With r²SCAN, we obtain for Hf5Ti2B2 [C2/m] a total magnetic moment per atom of 0.00 μB/atom. Calculations on InAlTeS [P3m1] with optB86b-vdW yield a total magnetic moment per atom of 0.00 μB/atom.